First-principles data

crystal & case & functional & length of the longest Ru-C bond within the adsorbed species [angstrom] & maximum C-C bond length within the adsorbate [angstrom] \\
\hline
Ru(cymene)(chd) adsorbed on Ru(0001) precovered with 5.7 NH per nm² & 1.59 nm² cell, chd: 1,3-cyclohexadiene, cymene: p-cymene & rev-vdW-DF2 & 2.30 & 1.54 \\